With r2SCAN+U, we obtain for CaFeMg14O16 in Pmmm a single-crystal elastic constant C44 of 141 GPa, a single-crystal elastic constant C55 of 131 GPa and a single-crystal elastic constant C66 of 137 GPa.
With r2SCAN+U shifted to the HSE06 gap, we obtain for Ac3FeO6 in Cmc21 a direct absorption onset at α = 1 μm⁻¹ of 4.77 eV, a calculated absorption onset relative to the band gap of 0.55 eV, a direct absorption onset at α = 10 μm⁻¹ of 4.92 eV, an optical absorption coefficient for vertical transitions at a wavelength of 589 nm of 0.00 per μm and an ideal solar cell efficiency for a 0.5 μm thick absorber with direct absorption only of 0.0 %.
With r2SCAN+rVV10, we obtain for AsLa6P2Sb3 in C2/m a principal component of the electric field gradient at the arsenic site of -0.60 ×10²¹ V/m², an EFG asymmetry parameter η at the As site of 0.76, a magnitude of the As quadrupole coupling constant of 4.49 MHz, a max. NQR freq. (As) of 2.45 MHz, a principal component of the electric field gradient at the phosphorus site of -0.29 ×10²¹ V/m² and an EFG asymmetry parameter η at the P site of 0.39.
Calculations on C18H11N3O2 in P1 with r2SCAN+rVV10 yield an energy separation between the two highest valence bands of 0.03 eV.
Calculations on sylvanite AgAuTe4 with r2SCAN+rVV10 yield a N(E_F) of 0.041 per eV per atom.
With r2SCAN, we obtain for Ga4Ti5W in P4/mmm a first-neighbor distance r(Ti–Ga) of 2.73 angstrom and a first-neighbor distance r(Ti–W) of 2.76 angstrom.
Calculations on AcH6RuTl in P3m1 with r2SCAN yield an effective mass of holes in the a–b plane of 2.8 mₑ and a hole effective mass along [001] of 0.36 mₑ.
With r2SCAN, we obtain for Pd3Cu5 in Cmmm a Pd 4d PDOS at E_F (states/eV/Pd atom) of 0.27 and a Cu 3d PDOS at E_F (states/eV/Cu atom) of 0.15.